Calculated properties

- Pt₃Sb₂ (No. 72): r2SCAN D_calc 14.25 g/cc, signed distance to the hull of all other phases (positive above) 8 meV/atom, cohesive energy of the solid 4.81 eV atom⁻¹, electronic density of states at the Fermi level N(EF) 0.25 per eV per atom
- Sb(BF4)F4 (Cmcm): r2SCAN shear modulus 4 GPa, modulus of elasticity 11 GPa